thermal ALD of NiSi on Ni/Si-terminated NiSi(111) from NiCp2, then SiH2I2, doses: 10 Pa for 2 s then 100 Pa for 10 s, with 5 s purges; a mean-field microkinetic model on optB88-vdW//rev-vdW-DF2 (worse than guessing on published processes) (remark: this model missed its lab check; the model has no sink for the precursor's carbon, so any that stays limits growth; some by-products' volatility is assumed; no growth of NiSi, with solid SiC favoured; that may be false, as this functional puts deposition too far uphill); net Ni gain per ALD cycle at a substrate temperature of 200 °C 0.00 atoms/nm²; net Si gain per ALD cycle at a substrate temperature of 200 °C 0.00 atoms/nm²
thermal ALD of NiSi2 on Si-terminated NiSi2(111) using Ni(Me-amd)2 followed by SiH3CH3, doses: 10 Pa for 2 s then 100 Pa for 10 s, with 5 s purges, Me-amd: N,N'-dimethylacetamidinate; a mean-field microkinetic model on rev-vdW-DF2 (worse than guessing on published processes) (remark: this model missed its lab check; growth from the precursor alone may be false; the precursor already loosens a ligand as it lands; the model has no sink for the precursor's carbon, so any that stays limits growth; saturation is unsure, as dense layers rebuild the surface; self-limited growth, off the film's composition, with solid C favoured); net Ni gain per ALD cycle at a substrate temperature of 300 °C 5.2 atoms/nm²; net Si gain per ALD cycle at a substrate temperature of 300 °C 3.6 atoms/nm²; net Ni gain per ALD cycle at a substrate temperature of 400 °C 24 atoms/nm²; net Si gain per ALD cycle at a substrate temperature of 400 °C 17 atoms/nm²
thermal ALD of Ni2Si on Ni-terminated δ-Ni2Si(100) (axes b < a < c) from NiCp2, then SiCl4, then H2, doses: 10 Pa for 2 s then 100 Pa for 10 s then 100 Pa for 10 s, with 5 s purges; a mean-field microkinetic model on optB88-vdW//rev-vdW-DF2 (worse than guessing on published processes) (remark: this model missed its lab check; the model has no sink for the precursor's carbon, so any that stays limits growth; no growth of Ni2Si; that may be false, as this functional puts deposition too far uphill; not yet steady); net Ni gain per ALD cycle at a substrate temperature of 100 °C 0.00 atoms/nm²; net Si gain per ALD cycle at a substrate temperature of 100 °C 0.00 atoms/nm²